Calculated properties

## monoclinic HfO₂, N_O, on the O site with 3 Hf neighbours at a mean 2.08 Å, net spin 1 μB at charge 0 and 0 μB at charge -1, in a metastable form at charge -1
r²SCAN results
remark: one charge is never the lowest (negative U); such values missed their lab check
relaxation energy (charge 0, from the geometry of charge -1): 1.03 eV
Huang Rhys factor (charge 0, from the geometry of charge -1): 29
effective phonon energy (charge 0, along the 0/-1 configuration coordinate): 29 meV
relaxation energy (charge -1, from the geometry of charge 0): 1.09 eV
Huang Rhys factor (charge -1, from the geometry of charge 0): 29
effective phonon energy (charge -1, along the 0/-1 configuration coordinate): 31 meV